DFT results

Crystal  Case  Functional  Remark  Result
hydroxylated α-cristobalite SiO₂(101) (4.9 OH/nm², single silanols)  etch step (*O)SiF(CH3)2 + HCl(g) → *OH + SiClF(CH3)2(g) (HCl breaking the last Si-O back bond), computational cell spanning 1.63 nm² in the surface plane  transition-state theory on HSE06-D3(BJ)//r²SCAN+rVV10 with a ωB97M-V cluster correction  r2SCAN+rVV10 missed its lab check on barriers  log10 reaction rate (s⁻¹ per free site, from gas, 1 Torr, 25 °C) -13.7; log10 reaction rate (s⁻¹ per free site, from gas, 1 Torr, 250 °C) -6.7; log10 reaction rate (s⁻¹ per free site, from gas, 1 Torr, 600 °C) -2.9; log10(k/s⁻¹) for barrier crossing from the adsorbed state at 25 °C -10.2; log10(k/s⁻¹) for barrier crossing from the adsorbed state at 250 °C -0.6; log10(k/s⁻¹) for barrier crossing from the adsorbed state at 600 °C 4.4
product complex of the gas-phase ligand exchange In(CH3)3 + Al(N(CH3)2)3 → In(N(CH3)2)(CH3)2 + Al(N(CH3)2)2(CH3)  calculated as a singlet  PW6B95-D3(BJ)//ωB97X-D3(BJ)  not checked against measurements  enthalpy minus the summed enthalpies of the isolated reactants, all at 298 K -173.9 kJ/mol